DFT results

rhombohedral SnGeSeTe (R3m, No. 160), under biaxial strain of +3% in the (0001) plane, other dimensions fixed / B3LYP / computed VBM–CBM gap 1.10 eV